* non-crystalline HfO2 carrying 6.7 fluorine atoms per nm² of surface, surface Hf atom (bonded to 5 O and F, and to C of the adsorbate; 3.3 Å below the adsorbate-free surface's top heavy atom) beside intact adsorbed GaMe3, coverage 0.84 per nm²: HSE06 ΔSCF on r2SCAN+rVV10 geometries (remark: its lab check passed, but had no case like this; one small patch, and a learned potential made the glass; the surface is metastable, as it has a lower form; less sure for a transition metal in a compound) hafnium 4f7/2 core-electron binding energy shift (ΔCEBE) from the same level in the substrate 0.82 eV